Computed values

| Compound | Symmetry | System | Method | Result | measured |
|---|---|---|---|---|---|
| PdSe2 | Pa-3 | +1.5% biaxial strain in the (110) plane | r²SCAN | ρ 7.155 g/cm³; nearest-neighbor distance averaged over all atoms 2.462 angstrom; shortest Pd–neighbor distance in the first coordination shell 2.596 angstrom; largest Pd–ligand distance in the first coordination shell 2.660 angstrom; lattice strain Δd/d_0 of the (110) planes -1.827 % | unstrained PdSe2 (distorted pyrite-type orthorhombic, Pbca): density = 6.77 g/cm³ |
| PtNi2Sn | Fm-3m | - | PBEsol | ρ 13.07 g/cm³; nearest-neighbor distance averaged over all atoms 2.610 angstrom; lattice parameter a 6.028 angstrom; average distance from the Pt site to its 8 nearest neighbors 2.610 angstrom | - |
| YInGa₂O₆ | R3, No. 146 | - | PBEsol | ρ 6.497 g/cm³; nearest-neighbor distance averaged over all atoms 1.990 angstrom; lattice parameter a 5.330 angstrom; cell length c 13.69 angstrom; average distance from the Y site to its 6 nearest neighbors 2.283 angstrom | - |
| NiSi2 | Fm-3m | -2.4% biaxial strain in the (110) plane | LDA | ρ 5.095 g/cm³; nearest-neighbor distance averaged over all atoms 2.279 angstrom; shortest Si–neighbor distance in the first coordination shell 2.279 angstrom; largest Si–ligand distance in the first coordination shell 2.323 angstrom | unstrained NiSi2 (Fm-3m): density = 4.93 g/cm³ |